DFT results

formula & symmetry & case & method & remark & result \\
\hline
BiSr$_4$I$_5$ & C2/m & bismuth monovacancy (V$_{Bi}$) & r2SCAN+rVV10 with HSE06 band edges & further charges may be stable & emission width at 300 K (electron capture at charge +2) 0.36 eV \\
Sn$_2$OF$_2$(110) & C2/m & top layer F, then Sn, from the bulk band edges & HSE06 hybrid DFT & - & electron affinity 2.5 eV \\
GeF$_2$(001) & P2$_1$2$_1$2$_1$ & top layer F, then Ge, from the bulk band edges & HSE06 hybrid DFT & - & ionization energy 7.6 eV \\
Ti$_2$ZrN(110) & Cmmm & top layer Zr, then Ti and, on the other side, top layer Ti, then N & r2SCAN meta-GGA & - & mean surface energy 2.38 J/m²; mean tensile surface stress averaged over directions 1.6 N/m \\